[HSE06] Cu3Te2 (P4mm), on the lattice of Ag3Te2 (remark: doubtful: a control may not isolate what it is meant to, or may not be quite as described): density of states within about 0.2 eV of the Fermi level = 0.407 states/eV per atom
[r²SCAN+rVV10] Ag4NiCa (P-6m2): density of states within about 0.2 eV of the Fermi level = 0.375 states/eV per atom
[PBEsol] BiCu5 (C2/m): density of states within about 0.2 eV of the Fermi level = 0.295 states/eV per atom
[BEEF-vdW] tungsten diboride (R-3m): density of states within about 0.2 eV of the Fermi level = 0.311 states/eV per atom
[HSE06] MnCr3Hf2 (R-3m), +3.6% uniaxial strain along [11-20], other dimensions held: density of states within about 0.2 eV of the Fermi level = 0.417 states/eV per atom, energy relative to the unstrained cell = 16.43 meV/atom, uniaxial stress, positive in tension = 10.10 GPa
[PBEsol] MgPt7 (Fm-3m) (remark: doubtful): density of states within about 0.2 eV of the Fermi level = 1.014 states/eV per atom
[AM05] ZrTiWSi6 (P2): density of states within about 0.2 eV of the Fermi level = 0.258 states/eV per atom
[HSE06] CrMoV2 (F-43m), +1.5% biaxial strain in the (001) plane: density of states within about 0.2 eV of the Fermi level = 0.731 states/eV per atom, mean Fermi velocity = 5.711 10⁵ m/s, energy relative to the unstrained cell = 6.474 meV/atom, mean in-plane stress, positive in tension = 5.382 GPa
[r²SCAN+SOC] W3Mo2V (P4/mmm), on the lattice of VNb2W3: density of states within about 0.2 eV of the Fermi level = 0.445 states/eV per atom
[PBEsol] MgLaCu2Ge2 (P-3m1), on the lattice of MgLaPd2Ge2: density of states within about 0.2 eV of the Fermi level = 0.398 states/eV per atom, Drude plasma energy (mean over directions) = 4.359 eV, Drude plasma energy (in the basal plane) = 4.174 eV, Drude plasma energy (along c) = 4.706 eV, resistivity times mean free path, ρλ (mean over directions) = 15.58 10⁻¹⁶ Ω m², resistivity times mean free path, ρλ (in the basal plane) = 17.17 10⁻¹⁶ Ω m²
[PBEsol] scandium dioxide (P-1), +3% uniaxial strain along [001], other dimensions held: density of states within about 0.2 eV of the Fermi level = 0.315 states/eV per atom, energy relative to the unstrained cell = 6.200 meV/atom, uniaxial stress, positive in tension = 5.838 GPa
[r2SCAN] PtReHfSe6 (P3m1), on the lattice of HfZrPtSe6: density of states within about 0.2 eV of the Fermi level = 0.174 states/eV per atom, spin polarisation near the Fermi level = -12.19 %, largest spin moment on one atom = 2.197 μB